Simulation summary

[r2SCAN] TiTa5Pt2 (P-4m2) (remark: metallic, and in good metals electrons carry most of the heat): carrier thermal conductivity at room temperature according to the Wiedemann–Franz law = 6.3 W m-1 K-1, B/G = 2.02, speed of sound (longitudinal) = 4.84 km/s, transverse acoustic velocity = 2.64 km/s, average elastic wave velocity v_m = 2.94 km/s, Debye temp. = 341 K, κ_min = 0.85 W m-1 K-1
[r²SCAN+rVV10] EuSn₂Br₆ (R3̄m): μ_0M = 0.26 T, spin polarization at E_F = 78 %
[r2SCAN] RhPt₉In₂ (P4/mmm): Pt–Pt nearest-neighbor distance = 2.76 Å, Rh–Pt nearest-neighbor distance = 2.76 Å, Pt–In nearest-neighbor distance = 2.82 Å
[r2SCAN] ZrPd₅Sn (P4/mmm): G = 54.5 GPa, modulus of elasticity in tension = 146 GPa, Poisson ratio (ν) = 0.34, ρ = 10.2 g/cm^3, bulk modulus of elasticity = 154 GPa, elastic anisotropy index Aᵁ = 0.93
[r2SCAN] BaPdZnSi₂ (I4̄m2): lightness (L*) = 71, a* (CIELAB colour) = 5, yellowness (b*) = -6, metric chroma C*_ab = 8
[r2SCAN] Y3Ga5 (Cmcm): ρλ product along the least favorable axis = 31.6 ×10⁻¹⁶ Ω m²
[r²SCAN+U] CoV3(PO4)6 (P1): m_h* (3° from c*) = 4.6 m_e, hole effective mass at 29° from the a axis = 22 m_e, effective mass of holes at 3° to the b-axis = 24 m_e
[r2SCAN] argyrodite Cu₈SiS₆: volume = 15.4 A^3/atom
[r²SCAN+rVV10] Ba₂PtBi₆ (P3̄m1): average Ba Bader charge = 1.21 e, average Pt Bader charge = -0.88 e, average Bi Bader charge = -0.26 e
[r2SCAN] Y₂Pt₃CuAl₄ (P4̄m2): bare Drude plasma energy = 4.76 eV, smallest eigenvalue of the unscreened plasma frequency tensor = 3.21 eV, energy of the lowest-lying plasmon = 14.85 eV, localized surface plasmon resonance quality factor −ε_1/ε_2 at 633 nm = 0.88, solar absorptivity of the opaque material = 33 %, T_lum (film thickness 10 nm) = 38 %
[r2SCAN] Lu2Fe3Si5 (P4/mnc): V_zz at the Lu nucleus = 11.8 ×10²¹ V/m², EFG asymmetry parameter η at the Lu site = 0.44, abs(C_Q) for Lu = 997 MHz, Lu NQR frequency ν_NQR (highest line) = 209 MHz
[r2SCAN] V₃Mo₃Sn₂ (R32): elastic stiffness C11 = 327 GPa, elastic stiffness C12 = 139 GPa, elastic stiffness C13 = 151 GPa, elastic stiffness C33 = 314 GPa, elastic stiffness C44 = 111 GPa, elastic stiffness C14 = 22.1 GPa
[r2SCAN] AlCr₂VS₆ (R3): formation energy = -1.10 eV per atom
[r2SCAN] CuAg₂ (I4/mmm): Drude plasma frequency = 8.37 eV, Fermi-surface rms average of v_F = 12.4 ×10⁵ m/s, ρ_0λ product = 8.94 ×10⁻¹⁶ Ω m², minimum plasma frequency = 8.29 eV, largest principal plasma frequency = 8.41 eV, ρλ product along the best axis = 8.57 ×10⁻¹⁶ Ω m²
[r2SCAN] PdZnAl₄ (I4₁/amd): Fermi-level DOS projected onto Pd 4d orbitals (per eV per Pd atom) = 0.093, Fermi-level DOS projected onto Zn 3d orbitals (per eV per Zn atom) = 0.012, Fermi-level DOS projected onto Al 3p orbitals (per eV per Al atom) = 0.32
[r2SCAN] Y₄AgS₂ (Cmcm): elastic stiffness C44 = 30.4 GPa, elastic stiffness C55 = 42.5 GPa, elastic stiffness C66 = 61.2 GPa